Calculations on LuLiSTe (R-3m) with PBE0-1/3 yield a theoretical smallest direct gap of 4.708 eV.
With B1WC, we obtain for InAl$_3$N$_4$ (Amm2) a theoretical smallest direct gap of 3.115 eV.
Calculations on LiYPdPb (F-43m) (on the lattice of LiYPdSn) with BEEF-vdW yield a theoretical smallest direct gap of 0.744 eV.
Calculations on C$_3$IN (P2$_1$/m) (at 6 GPa) with r2SCAN0 yield a theoretical smallest direct gap of 4.344 eV.
With HSE06, we obtain for B$_7$N$_4$P$_3$ (I-4m2) (at 1.5 GPa) a theoretical smallest direct gap of 1.655 eV.
Calculations on SnBr2 (C2/m) with HSE06 yield a theoretical smallest direct gap of 2.760 eV. In the lab, SnBr2 (Pnma) shows a band gap of 3.4 eV.
With sX-LDA, we obtain for PbSc$_2$S$_4$ (R-3m) a theoretical smallest direct gap of 2.191 eV.
Calculations on Sr$_5$Se$_4$Te (Immm) (+2.4% uniaxial strain along [001]) with BEEF-vdW yield a theoretical smallest direct gap of 2.274 eV.
With HSE03, we obtain for ScInO2 (P63/mmc) a theoretical smallest direct gap of 0.901 eV.
Calculations on InGaSSe (P3m1) with r2SCAN+D3(BJ) yield a theoretical smallest direct gap of 0.964 eV.
With HSE06, we obtain for YInOSe$_2$ (P4/nmm) a theoretical smallest direct gap of 1.659 eV.
With HISS, we obtain for LiIn$_2$BiI$_6$ (R3) a theoretical smallest direct gap of 2.449 eV, a reciprocal of the direction-averaged inverse hole effective mass of 0.754 mₑ, a Hill shear modulus of 4.43 GPa, an E$_{Hill}$ of 11.33 GPa, a c$_{11}$ of 17.24 GPa and a c$_{12}$ of 7.96 GPa.